compound  symmetry  system  theory  remark  result  experimental value
AgCoBr3  R3c  -  r²SCAN+U+rVV10  -  largest altermagnetic splitting between spin-up and spin-down bands 0.10 eV; altermagnetic (AM) stabilisation energy ΔE = min(E_non-AM) − min(E_AM) 11.9 meV per magnetic atom  -
Sc3Co2Si3  Cmcm  -  DFT-r2SCAN  the magnetic order is undecided  maximum local moment m_max 0.85 Bohr magnetons; saturation magnetic polarisation J_s 0.00 T; magnitude of the spin polarization at the Fermi level 0.0 %; E(lowest non-FM order) − E(FM) -4 meV per magnetic atom  -
Rb2PdBr4  P4/mmm, no. 123  -  DFT-PBE  -  ΔH_f -1.21 eV/atom  -
Th2SeS3  Pmc21, no. 26  -  DFT-HSE06  -  calculated electronic band gap 1.35 eV  -
HfCuGeO  P4/nmm, no. 129  NM calculation  DFT-HSE06  -  calculated electronic band gap 0.00 eV  -
Li5Fe4MoO10  C2/m, no. 12  -  r²SCAN+U  -  V/N 9.2 A^3/atom  -
Ba2N  P-3m1  -  r²SCAN+rVV10  -  calculated density 4.62 g/cm³; atomisation energy per atom 3.72 eV/atom; density of states at the Fermi level 0.60 per eV per atom  -
ZrB2  Cmmm, no. 65  NM calculation  DFT-PBE  -  ΔH_f -0.96 eV/atom  ZrB2 (P6/mmm): formation enthalpy -308.78 kJ/mol
ZrSnCl6  P-31c  -  DFT-r2SCAN  -  V/N 31.3 A^3/atom  -
Ta2W5C2  I4/mmm, no. 139  -  DFT-r2SCAN  -  incompressibility 315 GPa  -
Fe2BS  P63/mmc  -  DFT-r2SCAN  -  maximum local moment m_max 2.36 Bohr magnetons; saturation magnetic polarisation J_s 0.00 T; magnitude of the spin polarization at the Fermi level 0.0 %; E(lowest non-FM order) − E(FM) -5 meV per magnetic atom  -
Cs2NiSb2  I4/m, no. 87  -  DFT-r2SCAN  -  V/N 49.9 A^3/atom  -